First-principles data

crystal, case, method, remark, result
hydroxylated low-cristobalite SiO2(101) with 4.9 non-geminal silanols per nm², "etch step (*O)2(*S)SiF + H2O(g) → (*O)(*S)SiF(OH) + *OH (H2O breaking the Si-O back bond; S in place of one of the site's O neighbours), 1.63 nm² cell", r2SCAN+rVV10, -, zero-point correction to the activation barrier (from the adsorbed state) -0.09 eV; zero-point correction to the transition-state energy (relative to the separated reactants) 0.00 eV; zero-point correction to the adsorption energy before reaction 0.09 eV; zero-point correction to the reaction energy (from the separated reactants to the product) 0.09 eV
otherwise bare Si(001)-2×1 surface with rebonded SB-type steps, "reaction H* + H* → H2(g) (recombinative desorption) at two neighbouring rebonded atoms at a step's foot (Ge-H and Ge-H), 4.73 nm² cell", r2SCAN+rVV10, "a structure isn't fully relaxed; the steps were kept buckled, though a level form with spins is lower in some methods", zero-point correction to the activation barrier -0.10 eV; zero-point correction to the reaction energy (to the separated products) -0.15 eV
Ge(001)-2×1:H (otherwise fully H-covered) at +1.5% in-plane strain, "reaction Cl* + H* → HCl(g) (recombinative desorption) with one atom from each of two neighbouring top atoms that aren't dimerised (GeH-Cl and GeH-H), 2.64 nm² cell", r2SCAN+rVV10, -, zero-point correction to the activation barrier -0.12 eV; zero-point correction to the reaction energy (to the separated products) -0.05 eV
β-Si3N4(0001) with 6.0 surface NH2 and 6.0 surface NH species per square nanometre, "reaction N-H* + Zr(NMe2)4 → N-Zr(NMe2)3* + HNMe2 (first ligand exchange), 1.50 nm² cell", r2SCAN+rVV10, -, zero-point correction to the activation barrier (from the adsorbed state) -0.11 eV; zero-point correction to the transition-state energy (relative to the separated reactants) -0.10 eV; zero-point correction to the adsorption energy before reaction 0.01 eV; zero-point correction to the reaction energy (from the separated reactants to the separated products) 0.04 eV
"hydrogen-passivated (2×1) reconstruction of the silicon (001) surface, outside the reaction site", "reaction C2H4(g) → C2H4* (addition to dangling bonds; one C atom bonds to each site) at the two atoms of one dimer (bare Si and bare Si), 2.36 nm² cell", r2SCAN+rVV10, -, zero-point correction to the activation barrier (from the adsorbed state) -0.01 eV; zero-point correction to the transition-state energy (relative to the separated reactants) 0.05 eV; zero-point correction to the adsorption energy before reaction 0.06 eV; zero-point correction to the reaction energy (from the separated reactants to the product) 0.10 eV
hydroxylated hexagonal La2O3(0001) (10.0 OH nm⁻²), "reaction O-H* + AlCl3 → O-AlCl2* + HCl (first ligand exchange), 1.20 nm² cell", r2SCAN+rVV10, the saddle may be that of another motion, zero-point correction to the activation barrier (from an intermediate) -0.12 eV; zero-point correction to the transition-state energy (relative to the separated reactants) -0.05 eV
adsorbate-free Si0.75Ge0.25(001)-(2×1) with its in-plane lattice constrained to that of Si (−1.0%), "reaction PH3(g) → PH2* + H* (dissociative adsorption; PH2 goes to the Si atom and H to the Ge atom) at the two atoms of one dimer (bare Si and bare Ge), 2.36 nm² cell", r2SCAN+rVV10, one random arrangement of the alloy, zero-point correction to the activation barrier (from the adsorbed state) -0.11 eV; zero-point correction to the transition-state energy (relative to the separated reactants) -0.01 eV; zero-point correction to the adsorption energy before reaction 0.10 eV; zero-point correction to the reaction energy (from the separated reactants to the product) 0.05 eV
otherwise H-covered Si(001)-2×1, "reaction SiH2Cl2(g) → SiH2Cl* + Cl* (dissociative adsorption; SiH2Cl goes to the As atom and Cl to the Si atom) at the two atoms of one dimer (bare Si and bare As), 2.36 nm² cell", r2SCAN+rVV10, -, zero-point correction to the activation barrier (from the adsorbed state) -0.01 eV; zero-point correction to the transition-state energy (relative to the separated reactants) 0.01 eV; zero-point correction to the adsorption energy before reaction 0.02 eV; zero-point correction to the reaction energy (from the separated reactants to the product) 0.01 eV